DFT results

Within HSE06+D3(BJ), a sheet of Bi2Sb4Se3Te6 in Cm (2 layers) is found to have a mean electron mass of 0.10 m_e.
HgZn₃SeTe₃ in R3m was studied in vdW-DF2, where its calculated gap between filled and empty levels equals 0.000 eV.
the Ca₂MgO₃ (010) surface in Immm (film thickness 11.6 Å) was studied in HSE06, where its ionization energy equals 5.13 eV.
The (11-20) surface of YRhAl4Ge2 in R-3m (4.1 Å film) was studied in r2SCAN, where its density of states within about 0.2 eV of the Fermi level equals 0.275 states/eV per atom.
Yb₄Bi₃ in I4̄3d was studied in HSE06, where its density of states within about 0.4 eV of the Fermi level equals 0.722 states/eV per atom.
In substituting for Zn in K₂ZnGe₂O₆ in C222₁ (1 of 4 replaced) was studied in r2SCAN, where its substitution energy equals 1.70 eV.
I substituting for Te in Pd₇GaAs₂Te₂ in I4/mmm (1 of 4 replaced) was studied in r2SCAN, where its density of states within about 0.4 eV of the Fermi level equals 0.348 states/eV per atom.
Within LDA, S substituting for O in Ba₂YSnO₆ in Fm3̄m (1 of 18 replaced) is found to have a density of states within about 0.4 eV of the Fermi level of 0.439 states/eV per atom.